First-principles data

We ran r²SCAN+rVV10 on ordered K0.5Na0.5GaBiSb3 (Pmn21, orthorhombic) and found that its magnetic moment per atom is 0.0 μ_B/atom.
When Os15PdSi16 (R3, rhombohedral) is calculated with r²SCAN, the magnetic moment per atom is 0.0 μ_B/atom.
We ran r²SCAN+rVV10 on beryllium selenate (C2221, orthorhombic) and found that its magnetic moment per atom is 0.0 μ_B/atom.
We ran r²SCAN+D4 on beta-GaS (P63/mmc) and found that its magnetic moment per atom is 0.0 μ_B/atom.
When CoMnO2 (I-42d, tetragonal) is calculated with r²SCAN+U, the magnetic moment per atom is 0.5 μ_B/atom.
We ran r²SCAN+rVV10 on Ca4Sb2S (I-42d) and found that its magnetic moment per atom is 0.0 μ_B/atom.
When ordered Hg0.75Zn0.25S (I-42m, tetragonal) is calculated with r²SCAN+rVV10, the magnetic moment per atom is 0.0 μ_B/atom.
When Ba2CdTaO6 (Fm-3m) is calculated with r²SCAN+rVV10, the magnetic moment per atom is 0.0 μ_B/atom.
When MoRuB (Pmma) is calculated with r²SCAN, the magnetic moment per atom is 0.0 μ_B/atom.
When Mg2As2Te2Se3 (P-3m1) is calculated with r²SCAN+rVV10, the magnetic moment per atom is 0.0 μ_B/atom.
When alpha-manganese monotelluride is calculated with r²SCAN+rVV10, the magnetic moment per atom is 0.0 μ_B/atom.
When Sc5W3IrHg (R3m, rhombohedral) is calculated with r²SCAN+rVV10, the magnetic moment per atom is 0.0 μ_B/atom.
When Li3Lu6Ag3Mg20S32 (R32, rhombohedral) is calculated with r²SCAN, the magnetic moment per atom is 0.0 μ_B/atom.
We ran r²SCAN on Ag2BeSiTeSe3 (P1, triclinic) and found that its magnetic moment per atom is 0.0 μ_B/atom.
When Si17C18 (R3) is calculated with r²SCAN, the magnetic moment per atom is 0.0 μ_B/atom.
We ran r²SCAN+rVV10 on Ba(IO3)2 (C2/c) and found that its magnetic moment per atom is 0.0 μ_B/atom.